First-principles data

## Np1 O6 Rb1 W1 (Imma, #74)
r2SCAN shifted to the HSE06 gap results
calculated optical absorption onset relative to E_g: 0.14 eV
photon energy hν at the 10 per micron onset of direct absorption: 2.53 eV
589 nm absorption coefficient due to k-conserving transitions: 0.00 per μm
limiting efficiency of a 0.5-micrometre-thick solar cell based on the direct absorption spectrum: 16.2 %